We ran r²SCAN on the (011) surface of Ta3C2 (Immm) and found that its surface formation energy is 2.7 J m-2.
When the (110) facet of VMo$_3$ (Fm$\bar{3}$m) is calculated with r²SCAN, the surface formation energy is 3.1 J m-2.
When the (10$\bar{1}$0) facet of HoIr$_3$Ge$_7$ (R$\bar{3}$c) is calculated with r²SCAN+rVV10, the surface formation energy is 1.5 J m-2.
We ran r²SCAN on the (0001) facet of PaPt$_3$ (P6$_3$/mmc) and found that its surface formation energy is 1.4 J m-2.
We ran r²SCAN+rVV10 on the (010) surface of TaSbO5 (C2/c) and found that its surface formation energy is 1.2 J m-2.
We ran r²SCAN on the (110) surface of AgCuHgSiS4 (Pc) and found that its surface formation energy is 0.2 J m-2.
We ran r²SCAN on the (0001) facet of Mg$_2$RhSi (P6$_3$/mmc) and found that its surface formation energy is 0.8 J m-2.
When the (010) facet of Rb$_2$NdP$_5$O$_{15}$ (Cc) is calculated with r²SCAN, the surface formation energy is 0.8 J m-2.
We ran r²SCAN on the (121) facet of monoclinic LiErO$_2$ and found that its surface formation energy is 1.0 J m-2.
We ran r²SCAN+rVV10 on the (0001) facet of AlSbO$_3$ (R$\bar{3}$) and found that its surface formation energy is 0.1 J m-2.
We ran r²SCAN+rVV10 on the (211) facet of Cs$_2$HgSbBr$_6$ (Fm$\bar{3}$m) and found that its surface formation energy is 0.1 J m-2.
When the (10$\bar{1}$0) facet of Zr$_3$O (R$\bar{3}$c) is calculated with r²SCAN, the surface formation energy is 1.9 J m-2.
When the (021) facet of K$_2$SnTe$_2$ (Cmc2$_1$) is calculated with r²SCAN+rVV10, the surface formation energy is 0.3 J m-2.
When the (112) facet of copper bismuth oxide (Bi$_2$CuO$_4$) (P4/ncc) is calculated with r²SCAN, the surface formation energy is 0.6 J m-2.
When the (001) surface of NaLiTe (Pnma) is calculated with r²SCAN+rVV10, the surface formation energy is 0.5 J m-2.
When the (021) surface of ThRu2Al10 (Cmcm) is calculated with r²SCAN, the surface formation energy is 1.6 J m-2.
We ran r²SCAN on the (310) facet of CdSc$_2$S$_4$ thiospinel and found that its surface formation energy is 0.8 J m-2.
When the (100) facet of MgCd$_3$Se$_4$ (P$\bar{4}$3m) is calculated with r²SCAN, the surface formation energy is 0.5 J m-2.
When the (151) surface of La2InN (Cmcm) is calculated with r²SCAN, the surface formation energy is 0.8 J m-2.
When the (10$\bar{1}$0) facet of LiHg$_3$ (P6$_3$/mmc) is calculated with r²SCAN, the surface formation energy is 0.3 J m-2.
When the (001) surface of LiCu2O2 (Pnma) is calculated with r²SCAN+rVV10, the surface formation energy is 0.6 J m-2.
We ran r²SCAN+rVV10 on the (0001) facet of KZnAs (P$\bar{6}$m2) (remark: may be polar) and found that its surface formation energy is 0.9 J m-2.
We ran r²SCAN on the (21$\bar{3}$1) facet of GdNiAl (P$\bar{6}$2m) and found that its surface formation energy is 1.5 J m-2.
We ran r²SCAN on the (011) facet of aluminum niobate (AlNbO$_4$) (P2/c) and found that its surface formation energy is 1.2 J m-2.